First-principles data

crystal, space group, theory, formation energy [eV per atom]
Ba4SrAu5, P4/mmm, r2SCAN, -0.76
Ag3AsS4, P-43n, r2SCAN, -0.12
GaSc5Sb2, "I4/mcm, tetragonal", r2SCAN, -0.86
RuLiNaO3, "C2/m, monoclinic", r2SCAN, -1.62